Simulation summary

aqueous cleavage of the Ga-O bond of Ga(OH)2(H2O)-OZn(OH)(H2O)2 (a cluster model of an oxide of In, Ga, Zn or Sn, such as IGZO or ITO) by HF2⁻, 3 further explicit waters, etchant at 1 mol/L, a path on which the metal first binds the new group by r2SCAN-D4/SMD//B3LYP-D4 (remark: this method missed its lab check; includes the metal's uptake of water; the metal may hold too few waters; forms with a further bridge, which can be much lower, were left out) -> Gibbs free energy of the product complex relative to the separated reactants at 25 °C -23.9 kJ/mol
CH3OH* decomposition to CH3O* and H* on the (111) face of rhodium carrying 1.9 acetylacetonate groups per square nanometer, 1.57 nm² cell, acac: acetylacetonate by optB88-vdW//rev-vdW-DF2 (remark: the same calculation in rev-vdW-DF2 missed its lab check on clean surfaces' barriers; the barrier may be too high, as the path starts above the reactants' lowest state; any barrier to entering the layer is left out) -> transition-state energy referenced to the vapour-phase reactant 0.11 eV
wet-etch step in which HF and H3O⁺ in water jointly break the Ge-O bond of the GeO2 cluster model Ge(OGeH3)2(OH)-OGeH3, 3 further explicit waters, etchant at 1 mol/L, its parts already together, an alternative to the lowest path found, associative path by r2SCAN-D4/SMD//B3LYP-D4 (remark: this method missed its lab check) -> largest free energy barrier at 25 °C measured from the reactants or any preceding minimum 35.0 kJ/mol
the reaction SiH3N(CH3)2* → N(CH3)2* + SiH3* on Si-terminated tetragonal WSi2(112) precovered with 14.5 F per nm², 1.24 nm² cell by harmonic transition-state theory on rev-vdW-DF2 (remark: this method missed its lab check on clean surfaces' barriers; the surface itself rearranges; the layer rearranges into a higher form than its reference, and a lower one may exist; the layer has a lower arrangement that the search missed; the barrier may be too high, as the path starts above the reactants' lowest state; may include a further rebuilding of the surface; may be too fast, as any rise to the separated fragments isn't counted) -> log10 of the forward rate coefficient in s⁻¹ at 200 °C -15.9, log10 of the forward rate coefficient in s⁻¹ at 300 °C -10.7, log10 of the forward rate coefficient in s⁻¹ at 400 °C -7.1
clean (110) surface of tungsten, C atom (in C6H15NSi; bonded to 3 H and C; one of 3 alike) of reacted SiH3(NiPr2) (split into C6H16NSi (on W) and H (on W)), coverage 0.88 per nm² by RPBE ΔSCF on r2SCAN+rVV10 geometries (remark: not checked against measurements; other products may be lower; the hole is probably overscreened in this small cell; a charge-transfer final state, so the main line may lie higher) -> E_B(C 1s) + Φ(adsorbate-free surface) − E_B(C 1s, C bonded to 3 H and C in SiH3(NiPr2) gas) -0.34 eV
amorphous mixed oxide of indium, gallium and zinc in the atomic proportions 1:4:1, Ga atom (bonded to 4 O; 1.93 Å from the defect) at an O vacancy (charge +2; the missing O was bonded to 1 In, 2 Ga and 1 Zn; nearest metals Ga at 1.9 Å, Zn at 2.2 Å, In at 2.3 Å, Ga at 2.4 Å and Ga at 3.5 Å) by HSE06 on r2SCAN geometries (remark: such values missed their lab check; a learned potential made the glass; includes a lasting rearrangement of the glass) -> ⁷¹Ga C_Q -17.1 MHz
atomic N adsorbed on TiN(111), with a full layer of F in the places of the next N, coverage 1.08 per nm² by r2SCAN+rVV10 (remark: an idealized termination; a bond of the surface opens) -> E_def,surf 3.73 eV, E_int between the deformed adsorbate and surface -9.01 eV, nonlocal dispersion component of E_ads 0.05 eV, change in zero-point energy upon adsorption 0.10 eV, highest adsorbate harmonic frequency 813 cm-1
initially clean Al(111) with 7.3 Br atoms added per nm², recoil ejection of AlBr2 from the surface, kick along the outward normal to the group AlBr2 as a whole, which has 2 Al-Br bonds to the surface and whose Al lies 1.27 Å below the highest atom, 0.83 nm² cell at 0 K by RPBE on r2SCAN geometries (remark: the same calculation in r2SCAN missed its lab check on differences between elements' cohesive energies) -> neutral AlBr2 removal energy at frozen geometry 2.49 eV
the reaction HCOOH* → HCOO* + H* on Mo(110) precovered with 2.9 (CH3)3CN per nm², 1.75 nm² cell by rev-vdW-DF2 (remark: not checked against measurements) -> Δ_rE for separately adsorbed species -1.45 eV
3C-SiC, Mn_i defect, charge +2, 5 unpaired electrons, no free-carrier scattering, 1e20 defects/cm³ by HSE06 (partly with r2SCAN force constants) + T-matrix and Boltzmann transport (remark: the same calculation in r2SCAN missed its lab check on dopants that give free carriers; the defect's scattering is probably a little low; leaves out scattering by the defect's spin or reorientation) -> average inverse relaxation time for phonon-defect scattering at 2 THz (force-constant change ΔK only) 0.077 ns⁻¹, average inverse relaxation time for phonon-defect scattering at 3 THz (force-constant change ΔK only) 0.46 ns⁻¹, average inverse relaxation time for phonon-defect scattering at 4 THz (force-constant change ΔK only) 1.7 ns⁻¹, average inverse relaxation time for phonon-defect scattering at 6 THz (force-constant change ΔK only) 12 ns⁻¹, average inverse relaxation time for phonon-defect scattering at 8 THz (force-constant change ΔK only) 72 ns⁻¹, average inverse relaxation time for phonon-defect scattering at 12 THz (force-constant change ΔK only) 170 ns⁻¹
Ge dangling bond with mixed back-bonding (two Si, one Ge) near SiO2-covered relaxed Si0.75Ge0.25(001), 1.4 Å into the Si0.75Ge0.25 from interface 1, total charge 0, reaction: Ge• + H2O → Ge-OH + H by DFT-HSE06 (remark: one path at one site in one model; the bonds that change differ from those named; the released atom ends up bonded, not free; the products have a lower arrangement; not checked against measurements) -> reaction energy 0.81 eV
amorphous InGaZnO4 (a-InGaZnO4), O atom (bonded to 2 Ga and 1 Zn; 3.28 Å from the defect) at interstitial H (charge -1; as H on metal; nearest metals Zn at 1.6 Å, In at 1.9 Å, Zn at 2.5 Å, Ga at 3.5 Å and Ga at 3.5 Å) by DFT-r2SCAN (remark: such values missed their lab check; a learned potential made the glass; usually not the lowest form at this charge) -> ¹⁷O NMR quadrupolar coupling parameter C_Q 3.36 MHz, η_Q 0.29
monoclinic ZrO2, C_O-Cl_O complex, charge 0, spin 1/2, on the O site with 4 Zr at a mean 2.21 Å and the O site with 3 Zr at a mean 2.09 Å, about C1 symmetry, nucleus: Zr with 6 O at 2.03 to 2.22 Å and 1 Cl at 2.44 Å, 4.71 Å from the atom with the most spin by DFT-HSE06 (remark: this charge is never the stable one) -> atomic spin population (Voronoi partitioning) 0.012 electrons, spin-up minus spin-down s occupation in the atom's PAW sphere 0.003 electrons, p-projected spin magnetization within the atom's PAW sphere 0.001 electrons, d-orbital spin population in the atom's PAW sphere 0.005 electrons
reconstructed NH2- and NH-terminated amorphous Si3N4 surface with 6.9 HF/nm² added, recoil ejection of SiF2(NH2)(NH3) from the surface, kick along the outward normal to the group fragment of 1 Si, 2 F, 2 N and 5 H as a whole, which has 1 Si-N bond to the surface and whose Si lies 1.24 Å below the highest atom, 1.16 nm² cell at 0 K, one trajectory after a recoil of 7.98 eV, the departing fragment being the kicked atoms with any ligands that hung on them, less any that have broken away by r2SCAN molecular dynamics (remark: may be off, as the trajectory didn't conserve energy well; a learned potential made the glass) -> total on-site magnetic moment of the departing fragment's atoms at 13.3 fs 0.00 μB, total on-site magnetic moment of the departing fragment's atoms at 29.8 fs 0.00 μB, total on-site magnetic moment of the departing fragment's atoms at 49.3 fs 0.00 μB, total on-site magnetic moment of the departing fragment's atoms at 79.3 fs 0.00 μB, total on-site magnetic moment of the departing fragment's atoms at 147.06 fs 0.00 μB, total on-site magnetic moment of the departing fragment's atoms at 243.02 fs 0.00 μB
beta-Ga2O3, C_O-Ge_Ga complex, in its lowest form at each charge by DD-r2SCAN (remark: not checked against measurements) -> relaxation volume (charge state -1, electron reservoir at the VBM) 7.7 Å³, relaxation volume (charge state -1, electron reservoir at the CBM) 0.5 Å³, change in formation energy per unit tensile biaxial strain in the (001) plane for charge state -1 with the Fermi level at the valence band maximum -159 meV/%, strain derivative of the defect formation energy under uniaxial tension along [100], charge state -1, Fermi level at the VBM -67 meV/%
O vacancy with added H near the amorphous La2O3/amorphous SiO2 interface, 0.5 Å into the amorphous La2O3 from interface 1 by HISS (remark: one site in one model; includes a wider rearrangement of the stack; not checked against measurements) -> H binding energy at fixed charge state q = 0 (free-atom reference, positive = bound) 1.74 eV, dissociation energy for release of a free H atom, E_F = E_CBM of a-La2O3 3.52 eV